DFT results

- H-terminated Si(001)-2×1 (except at the reaction site), reaction Si2Cl6(g) → Si2Cl5* + Cl* (dissociative adsorption) at the two atoms of one dimer (bare Si and bare Si), 2.36 nm² cell: r²SCAN+rVV10 Si-Si distance at the transition state (a bond that the reaction forms) 2.62 Å, Cl-Si distance at the transition state (a bond that the reaction forms) 3.34 Å, Si-Cl distance at the transition state (a bond that the reaction breaks) 2.14 Å
- 4H-polytype SiC(0001) covered by H, reaction SiCl2(g) + H* → SiHCl2* (insertion in a surface bond) at a surface Si atom, 0.98 nm² cell: r²SCAN+rVV10 Si-Si distance at the transition state (a bond that the reaction forms) 2.52 Å, Si-H distance at the transition state (a bond that the reaction forms) 1.72 Å, Si-H distance at the transition state (a bond that the reaction breaks) 1.71 Å, lower bound on the transition state's imaginary frequency 210 cm-1